Computed values

Task: estimate the r2SCAN+rVV10//rev-vdW-DF2 result for the reaction RuCp2* → Ru(Cp)* + (Cp)* on Ru(0001) precovered with 1.9 (Cp) per nm² (supercell area of 1.59 nm²) (remark: the same calculation in rev-vdW-DF2 missed its lab check on clean surfaces' barriers; DFT didn't follow the whole path).
Answer: activation barrier from the adsorbed reactant 1.29 eV and energy of the transition state relative to the gas-phase reactant 0.53 eV

Q: What does PBE0-D3(BJ)/SMD//B3LYP-D4 give for the aqueous cleavage of the In-O bond of In(OH)2(H2O)-OZn(OH)(H2O)2 (a cluster model of an oxide of In, Ga, Zn or Sn, such as IGZO or ITO) by HF (plus 3 explicit H2O, etchant conc. 1 M, route beginning with attachment of the incoming group to the metal) (remark: this method missed its lab check; includes the metal's uptake of water; the metal may hold too few waters; forms with a further bridge, which can be much lower, were left out)?
A: The Gibbs energy of the product complex relative to the separated reactants (25 °C) is -18.5 kJ/mol.

Q: What does HSE give for the Hf_C defect in 4H-silicon carbide (Wyckoff 2b site, 4-fold coordinated by Si, mean neighbour distance 1.88 Å) (remark: spin-orbit coupling matters here, and is left out; less sure for a partly filled d or f shell; the host's gap may be too narrow)?
A: The transition level above valence band (+2/+1) is 1.91 eV, the transition level below conduction band (+2/+1) is 1.23 eV, the transition level above valence band (+1/0) is 2.30 eV, the transition level below conduction band (+1/0) is 0.84 eV, the transition level above valence band (0/-1) is 2.96 eV and the transition level below conduction band (0/-1) is 0.18 eV.

Q: What does ωB97X-D3(BJ) give for gaseous SiHF2Cl⁺ (doublet, cation of: chlorodifluorosilane)?
A: The zero-point energy is 0.430 eV, the lowest harmonic wavenumber is 85 cm-1 and the highest harmonic wavenumber is 2416 cm-1.

Task: estimate the HSE06 (partly with r2SCAN force constants) + T-matrix and Boltzmann transport result for the Au_Si defect in β-silicon nitride (q = -3, Au displaced from the lattice site, without electron-phonon scattering, isotropic average) (remark: the same calculation in r2SCAN missed its lab check on dopants that give free carriers; the defect's scattering is probably a little low; this method makes the pure crystal's conductivity far too high).
Answer: lattice thermal conductivity at 300 K (1e17 defects/cm³) 201 W/(m K), lattice thermal conductivity at 300 K (1e18 defects/cm³) 184 W/(m K), lattice thermal conductivity at 300 K (1e19 defects/cm³) 127 W/(m K) and lattice thermal conductivity at 300 K (1e20 defects/cm³) 43.5 W/(m K)

Task: estimate the HSE06 (partly with r2SCAN force constants) + Boltzmann transport (3- and 4-phonon and isotope scattering) result for zinc-blende AlAs (F-43m) (remark: only informally compared with measurements).
Answer: lattice thermal conductivity at 200 K 174 W/(m K), lattice thermal conductivity at 300 K 100 W/(m K), lattice thermal conductivity at 400 K 68.6 W/(m K) and lattice thermal conductivity at 600 K 40.4 W/(m K)
Experiment gives it a thermal conductivity of 0.8 W/(cm K) (300 K).

Q: What does HSE give for H_i–V_O in ordered Hf0.5Zr0.5O2 (Pc) (ordered alloy, lowest-energy configuration for each charge state) (remark: not checked against measurements)?
A: The change in formation energy at a hydrostatic volume change of -1.5% (charge -3, Fermi level at the valence band top) is 80 meV, the change in formation energy at a hydrostatic volume change of +1.5% (charge -3, Fermi level at the valence band top) is -67 meV, the change in formation energy at -2% biaxial strain in the (001) plane (charge -3, Fermi level at the valence band top) is -124 meV, the change in formation energy at +2% biaxial strain in the (001) plane (charge -3, Fermi level at the valence band top) is 76 meV, the change in formation energy at -1% strain under uniaxial stress along [100] (charge -3, Fermi level at the valence band top) is -108 meV and the change in formation energy at +1% strain under uniaxial stress along [100] (charge -3, Fermi level at the valence band top) is 94 meV.

Task: estimate the r2SCAN-D4/SMD//B3LYP-D4 with no outer waters result for the aqueous conversion of [Ce(NO3)(H2O)8]²⁺ (capped square antiprismatic, doublet, ligand bound by 1 O) to [Ce(NO3)(H2O)6]²⁺ (dodecahedral, doublet, ligand bound by 2 O) (balanced by liquid water; ligand, in any protonation state: nitrate) (remark: not checked against measurements; Ce's f orbital was held fixed, which can move it by several kJ/mol).
Answer: standard Gibbs energy change at 25 °C -7.2 kJ/mol

Task: estimate the r²SCAN result for AlN, layered hexagonal, buckling suppressed by constraint, cation-site dopants Zn (8.33%) and Si (8.33%) (epitaxially strained to the (0001) plane of the wurtzite phase at +2% biaxial strain, single Al40Zn4Si4N48 SQS) (remark: the same calculation in HSE06 missed its lab check).
Answer: calculated band gap (counting any defect levels) 3.70 eV

Q: What does r2SCAN+rVV10 give for SF4 on the bare p(2×2)-reconstructed Si(100) surface with buckled dimers (non-dissociative adsorption, θ = 0.85 nm⁻²) (remark: at best metastable, as a reacted form is lower in r2SCAN+rVV10)?
A: The deformation energy of the surface is 0.36 eV, the deformation energy of the adsorbate is 0.30 eV, the interaction energy of the deformed adsorbate and surface is -1.48 eV, the nonlocal dispersion term of the adsorption energy is -0.23 eV, the zero-point energy change on adsorption is 0.02 eV and the highest harmonic wavenumber of the adsorbate is 732 cm-1.

Task: estimate the r2SCAN+rVV10 result for Nd-substituted wurtzite AlN (16.7% cation-site substitution) (zero stress, single Al40Nd8N48 SQS, monodomain state) (remark: not checked against measurements).
Answer: piezoelectric constant e33 1.32 C/m², piezoelectric constant e31 -0.62 C/m², piezoelectric constant e15 -0.48 C/m² and piezoelectric constant e31,f of a clamped film -1.08 C/m²

Q: What does PBEsol + Boltzmann transport give for Heusler ScNi2Ga (remark: the same calculation in r2SCAN missed its lab check; the phonons aren't converged)?
A: The electron mean free path at 295 K, as ρλ over the phonon-limited resistivity is 4.45 nm and the current-weighted electron mean free path at 295 K is 5.01 nm.

Q: What does GGA-PBEsol give for wurtzite-type GaN with lithium substituted on 4.17% and zirconium on 8.33% of the cation sites (cell and ions relaxed to zero stress, single Ga42Zr4Li2N48 SQS cell) (remark: the same calculation in r2SCAN+rVV10 missed its lab check)?
A: The optical permittivity perpendicular to c is 6.13 and the optical permittivity along c is 6.34.

Task: estimate the transition-state theory on r2SCAN+rVV10 result for the reaction [C2H3O2]* + MoF6 → F* + [C2H3O2]MoF5 at a full inhibitor layer of acetic acid (bound by AcOH + OH* → C2H3O2* + H2O; 3.4 per nm²), less one molecule per cell, on amorphous SiO2 with 4.1 OH per nm² (1.45 nm² cell, gas at 10 Pa) (remark: not checked against measurements; from a constrained structure, not a true saddle; one patch of a glass that a learned potential made; the slab has a lower form; with estimated vibrations).
Answer: Arrhenius activation energy of the reaction from the adsorbed state (400 °C) 0.79 eV, log10 of the prefactor of the reaction from the adsorbed state in s⁻¹ (400 °C) 13.2, log10 of the rate constant of the reaction from the adsorbed state in s⁻¹ (400 °C) 7.3, log10 of the reverse rate constant in s⁻¹ (400 °C) 1.9 and log10 of the reaction probability per collision (400 °C) -6.9

Q: What does a collision-limit estimate on PBE0-D3(BJ) give for the gas-phase reaction CuI2 → CuI + I (remark: not checked against measurements; spin-orbit coupling is treated only roughly)?
A: The log10 of an upper bound on the high-pressure rate constant in s⁻¹ (200 °C) is -3.6, the log10 of an upper bound on the high-pressure rate constant in s⁻¹ (300 °C) is -0.2 and the log10 of an upper bound on the high-pressure rate constant in s⁻¹ (400 °C) is 2.3.

Task: estimate the r2SCAN+rVV10 result for a free-standing (111) slab of monoclinic (P21/c) ZrO2 with 2 cation layers (surface oxygen replaced by fluorine (2 F per O), 4 O exchanged per side per 49 Å²) (remark: not checked against measurements; the k-mesh can miss a band edge).
Answer: electron affinity (from the bulk band edge, mean of both faces) 5.87 eV